At the PBE level, a B substitutional on C (BC) (site 5 of 7) in 21R-carborundum (R3m) (with 4.76% boron) shows a lattice constant a of 3.101 Å, a lattice constant c of 53.44 Å, a mean distance from the doped site to its 4 nearest neighbours of 1.951 Å and a change in volume per atom of 1.073 %.
At the PBEsol level, SrCuMnAs2 (I-4m2) shows a lattice constant a of 4.030 Å, a lattice constant c of 11.87 Å, a density of 6.129 g/cm³, a mean distance to the nearest neighbour of 2.608 Å and a shortest distance between two atoms of 2.445 Å.
According to r2SCAN, Ge substituting for In (site 3 of 5) in In5AlN2Sb4 (Pm) (20% Ge) has a lattice constant a of 7.370 Å, a lattice constant b of 4.203 Å, a lattice constant c of 10.04 Å, a mean distance from the doped site to its nearest neighbour of 1.909 Å and a change in volume per atom of -1.448 %.
According to PBEsol, a Br substitutional on Se (BrSe) in Cu4OSe (P-43m) (substitution level 1/4) has a lattice constant a of 4.683 Å, a mean distance from the doped site to its 4 nearest neighbours of 2.264 Å and a change in volume per atom of 1.131 %.
At the PBEsol level, an O substitutional on P (OP) (9-fold site) in MgRh6P4 (P-6m2) (substitution level 1/12) shows a lattice constant a of 7.090 Å, a lattice constant c of 3.397 Å, a mean distance from the doped site to its 9 nearest neighbours of 2.501 Å and a change in volume per atom of -0.774 %.
At the PBE level, B2 NiGa shows a lattice constant a of 2.919 Å. In the lab, it shows a = 2.887 Å.
According to PBEsol, an O substitutional on F (OF) in lead difluoride (Immm) (6.25% O doping, +1.6% biaxial strain in the (110) plane) has a lattice constant a of 4.050 Å, a lattice constant b of 4.234 Å, a lattice constant c of 5.987 Å, a mean distance from the doped site to its 4 nearest neighbours of 2.468 Å and a change in volume per atom of -1.003 %.
According to PBEsol, a Si substitutional on Ga (SiGa) (site 1 of 3) in InGa5As6 (Pmm2) (substitution level 1/10) has a lattice constant a of 4.083 Å, a lattice constant b of 12.29 Å, a lattice constant c of 5.715 Å, a mean distance from the doped site to its 4 nearest neighbours of 2.417 Å and a change in volume per atom of 0.424 %.
At the r2SCAN level, a Cl substitutional on S (ClS) in laurite (ruthenium disulphide) (substitution level 1/32) shows a lattice constant a of 5.640 Å, a mean distance from the doped site to its 4 nearest neighbours of 2.445 Å and a change in volume per atom of 0.400 %.
At the PBEsol level, an Al substitutional on Hg (AlHg) (site 1 of 2) in ordered Mg0.2Hg0.8Te (F222) (substitution level 1/12) shows a lattice constant a of 6.509 Å, a lattice constant b of 6.509 Å, a lattice constant c of 32.27 Å, a mean distance from the doped site to its 4 nearest neighbours of 2.654 Å and a change in volume per atom of -0.234 %.
At the PBEsol level, Sn substituting for Al in MgZnAl4O8 (I-4m2) (1 in 8) shows a lattice constant a of 5.836 Å, a lattice constant c of 8.232 Å, a mean distance from the doped site to its 6 nearest neighbours of 2.166 Å and a change in volume per atom of 5.411 %.
At the PBE+D3(BJ) level, PbCdI4 (P2/m) shows a lattice constant a of 6.876 Å, a lattice constant b of 4.358 Å, a lattice constant c of 7.736 Å, a density of 5.926 g/cm³, a mean distance to the nearest neighbour of 3.059 Å and a β of the conventional cell of 90.64 °.
According to PBE, a Si substitutional on Ga (SiGa) (site 2 of 5) in Ga5AlN6 (Cm) (substitution level 1/20) has a lattice constant a of 16.62 Å, a lattice constant b of 3.200 Å, a lattice constant c of 5.218 Å, a mean distance from the doped site to its 4 nearest neighbours of 1.793 Å and a change in volume per atom of -0.029 %.
According to PBE, ScIn2AlO6 (R3) has a lattice constant a of 5.328 Å and a lattice constant c of 14.17 Å.
According to PBEsol, GeSc2SeTe3 (Imm2) has a lattice constant a of 5.701 Å, a lattice constant b of 5.723 Å, a lattice constant c of 11.46 Å, a density of 5.548 g/cm³, a mean distance to the nearest neighbour of 2.792 Å and a mean distance from Te to its 4 nearest neighbours of 2.859 Å.
According to PBE, SrCa3Mg8 (P3m1) has a lattice constant a of 6.322 Å and a lattice constant c of 10.07 Å.